First-principles data

## tantalum cluster (n = 5) on a monolayer WS2 support, lowest form found, unreacted with the surface
r²SCAN+rVV10 results
remark: this method missed its lab check; the intact adatom is only metastable
binding energy per atom against isolated adatoms (positive if bound): 2.91 eV

## Ag_5 supported on β-Si3N4 (10-10) with 4.5 NH2 per nm² and 4.5 NH per nm², lowest form found, unreacted with the surface
r²SCAN+rVV10 results
remark: this method missed its lab check
binding energy per atom against isolated adatoms (positive if bound): 1.18 eV
energy to detach one atom as an isolated adatom: 0.91 eV
energy per atom relative to the bulk metal: 1.27 eV
binding energy per atom against free atoms (positive if bound): 1.90 eV
energy to split into adsorbed clusters of 3 and 2 atoms: 0.50 eV

## Ni_2 on Si(111) terminated with 1 ML CH3, counted as one CH3 per top Si atom, lowest form found, unreacted with the surface
rev-vdW-DF2 results
remark: the same calculation in r2SCAN+rVV10 missed its lab check; an atom lies within the surface; may include a change of the surface itself; the lowest form lies wholly beneath the top layer; a much lower form may have been missed; the flat form isn't level
binding energy per atom against isolated adatoms (positive if bound): 0.04 eV
energy to detach one atom as an isolated adatom: 0.08 eV
energy per atom relative to the bulk metal: 0.77 eV

## a 4-atom Nb cluster on Rh(111), lowest form found, unreacted with the surface
RPBE results
remark: the same calculation in r2SCAN+rVV10 missed its lab check
binding energy per atom against isolated adatoms (positive if bound): -0.29 eV
energy to detach one atom as an isolated adatom: -0.48 eV
energy per atom relative to the bulk metal: 0.31 eV
binding energy per atom against free atoms (positive if bound): 6.08 eV
energy to split into adsorbed clusters of 2 and 2 atoms: -0.48 eV

## adsorbed manganese cluster of 3 atoms on the clean Ta-terminated θ-TaN(0001) surface, lowest form found, unreacted with the surface
RPBE results
remark: the same calculation in r2SCAN+rVV10 missed its lab check
binding energy per atom against isolated adatoms (positive if bound): 0.16 eV
energy to detach one atom as an isolated adatom: 0.62 eV
binding energy per atom against free atoms (positive if bound): 3.18 eV

## Pd_3 cluster adsorbed on Ti(0001), lowest form found, unreacted with the surface
r²SCAN+rVV10 results
remark: this method missed its lab check; the slab's magnetism may be an artefact
binding energy per atom against isolated adatoms (positive if bound): 0.19 eV
energy to detach one atom as an isolated adatom: 0.32 eV
binding energy per atom against free atoms (positive if bound): 5.17 eV

## a 2-atom Nb cluster on bare RuO2(110), lowest form found, including any reaction with the surface
PBEsol results
remark: the same calculation in r2SCAN+rVV10 missed its lab check; it reacts with the surface, and a lower structure may well be missing; the slab's magnetism may be an artefact
binding energy per atom against isolated adatoms (positive if bound): -0.12 eV
energy per atom relative to the bulk metal: -2.64 eV

## Ta_2 on ML 1T-SnS2, lowest form found, including any reaction with the surface
r²SCAN+rVV10 results
remark: this method missed its lab check; it reacts with the surface, and a lower structure may well be missing; the program warned about an electronic state
binding energy per atom against isolated adatoms (positive if bound): 0.84 eV

## 3-atom palladium cluster adsorbed on the α-cristobalite SiO2(101) surface bearing 2.4 trimethylsiloxy and 2.4 OH groups per nm², lowest form found, unreacted with the surface
rev-vdW-DF2 results
remark: the same calculation in r2SCAN+rVV10 missed its lab check; may include a change of the surface itself; an atom lies within the surface; rests on an intact structure that is metastable against reacting with the surface; the flat form isn't level
binding energy per atom against isolated adatoms (positive if bound): 0.32 eV
energy to detach one atom as an isolated adatom: 0.66 eV
energy per atom relative to the bulk metal: 2.15 eV
binding energy per atom against free atoms (positive if bound): 1.87 eV

## 2-atom W cluster on bare hexagonal La2O3(0001), lowest form found, unreacted with the surface
HSE06+D3(BJ)//r²SCAN+rVV10 results
remark: the same calculation in r2SCAN+rVV10 missed its lab check
binding energy per atom against isolated adatoms (positive if bound): 1.44 eV
energy to detach one atom as an isolated adatom: 2.89 eV
binding energy per atom against free atoms (positive if bound): 3.65 eV

## Bi_3 on clean GaN(10-10), lowest form found, unreacted with the surface
PBEsol results
remark: the same calculation in r2SCAN+rVV10 missed its lab check
binding energy per atom against isolated adatoms (positive if bound): 0.74 eV
energy to detach one atom as an isolated adatom: 0.61 eV
binding energy per atom against free atoms (positive if bound): 2.94 eV

## Al_6 supported on non-terminated Ge(100) with a p(2×2) buckled-dimer structure, lowest form found, unreacted with the surface
rev-vdW-DF2 results
remark: the same calculation in r2SCAN+rVV10 missed its lab check; may include a change of the surface itself; the intact adatom is only metastable; a larger cell may hold a lower, longer shape; the flat form isn't level
binding energy per atom against isolated adatoms (positive if bound): 0.50 eV

## cluster of 6 Zn atoms on a 1L h-BN sheet, lowest form found, unreacted with the surface
rev-vdW-DF2 results
remark: the same calculation in r2SCAN+rVV10 missed its lab check; a larger cell may hold a lower, longer shape
binding energy per atom against isolated adatoms (positive if bound): 0.14 eV
energy to detach one atom as an isolated adatom: 0.15 eV
energy per atom relative to the bulk metal: 0.84 eV
binding energy per atom against free atoms (positive if bound): 0.26 eV
energy to split into adsorbed clusters of 4 and 2 atoms: 0.26 eV
energy to split into adsorbed clusters of 3 and 3 atoms: 0.48 eV

## Sn4 cluster on defective freestanding 1L-MoS2, with 1 of every 16 top-face S atoms missing, lowest form found, unreacted with the surface
rev-vdW-DF2 results
remark: the same calculation in r2SCAN+rVV10 missed its lab check; each separated part has a vacancy of its own; the flat form isn't level
binding energy per atom against isolated adatoms (positive if bound): -0.42 eV
energy to detach one atom as an isolated adatom: -0.35 eV
energy to split into adsorbed clusters of 2 and 2 atoms: -0.57 eV

## adsorbed Zn2 cluster on fully H-capped 4H-SiC(0001) (one Si–H bond per top-layer Si), lowest form found, unreacted with the surface
PBEsol results
remark: the same calculation in r2SCAN+rVV10 missed its lab check
binding energy per atom against isolated adatoms (positive if bound): 0.09 eV
energy to detach one atom as an isolated adatom: 0.17 eV
energy per atom relative to the bulk metal: 1.45 eV
binding energy per atom against free atoms (positive if bound): 0.13 eV

## In_6 on clean C54 TiSi2(001), lowest form found, unreacted with the surface
r²SCAN+rVV10 results
remark: this method missed its lab check; rests on an intact structure that is metastable against reacting with the surface; the thin slab distorts; the surface is metastable, as it has a lower form
binding energy per atom against isolated adatoms (positive if bound): 0.30 eV
energy to detach one atom as an isolated adatom: 0.46 eV
energy to split into adsorbed clusters of 4 and 2 atoms: 0.33 eV
energy to split into adsorbed clusters of 3 and 3 atoms: 0.62 eV

## Mg_3 cluster on the bare WC(0001) surface with W as the outermost layer, lowest form found, unreacted with the surface
PBEsol results
remark: the same calculation in r2SCAN+rVV10 missed its lab check; a much lower form may have been missed; the program warned about an electronic state; the heaped form may be barely stable, or a saddle
binding energy per atom against isolated adatoms (positive if bound): 0.19 eV
energy to detach one atom as an isolated adatom: 0.32 eV
energy per atom relative to the bulk metal: -0.30 eV
binding energy per atom against free atoms (positive if bound): 2.01 eV

## Bi_3 on clean MgO(100), lowest form found, unreacted with the surface
r²SCAN+rVV10 results
remark: this method missed its lab check; the flat form isn't level
binding energy per atom against isolated adatoms (positive if bound): 1.42 eV
energy to detach one atom as an isolated adatom: 2.17 eV
binding energy per atom against free atoms (positive if bound): 1.83 eV

## a 5-atom Zn cluster on Ag(111), lowest form found, unreacted with the surface
PBEsol results
remark: the same calculation in r2SCAN+rVV10 missed its lab check
binding energy per atom against isolated adatoms (positive if bound): 0.19 eV
energy to detach one atom as an isolated adatom: 0.41 eV
energy per atom relative to the bulk metal: 0.28 eV
binding energy per atom against free atoms (positive if bound): 1.30 eV
energy to split into adsorbed clusters of 3 and 2 atoms: 0.51 eV

## a 2-atom Re cluster on bare NiAl(110), lowest form found, unreacted with the surface
RPBE results
remark: the same calculation in r2SCAN+rVV10 missed its lab check
binding energy per atom against isolated adatoms (positive if bound): 0.80 eV
energy to detach one atom as an isolated adatom: 1.60 eV
energy per atom relative to the bulk metal: 2.90 eV
binding energy per atom against free atoms (positive if bound): 4.15 eV

## adsorbed Al 2-mer on O-modified Mo(110) (2×1 adlayer, θ = 1/2, threefold-coordinated sites), lowest form found, including any reaction with the surface
r²SCAN+rVV10 results
remark: this method missed its lab check; it reacts with the surface, and a lower structure may well be missing
binding energy per atom against isolated adatoms (positive if bound): 0.42 eV
energy per atom relative to the bulk metal: -0.24 eV
binding energy per atom against free atoms (positive if bound): 3.98 eV